DFT results

[r²SCAN] CuScGaO₄ in P2/m: largest atomic magnetic moment = 0.66 μB, saturation magnetization = 0.00 T, energy gain of the FM state over the most stable alternative spin configuration = -9 meV per magnetic atom
[r²SCAN+U] NiVO₄ in P-1: largest atomic magnetic moment = 0.99 μB, saturation magnetization = 0.00 T, energy gain of the FM state over the most stable alternative spin configuration = -8 meV per magnetic atom